Computed values

Within optB88-vdW, 4H-elemental silver (+2% biaxial strain in the (0001) plane, other dimensions held) (remark: without LO-TO splitting) is found to have a highest Γ-point phonon frequency of 173 cm-1. Within GGA-PBEsol, SnGe7 in I-42m is found to have an atomic volume of 24 Å³ per atom. Within PBEsol+DMFT, the Ti-Co-Ga compound Ti₃Co₂Ga₃ in P6̄2m, no. 189 is found to have a maximum long-time d-shell magnetic moment in the paramagnetic phase of 0.142 μ_B, a largest equal-time local magnetic moment of any d shell of 1.613 μ_B and a quasiparticle mass renormalization of 1.252. TbY2Si6 in R-3m was studied in WC (remark: not the ground state; doubtful: the run may have ended in a false, metastable or unconverged electronic or spin state), where its net spin moment equals 0.0 μB/atom.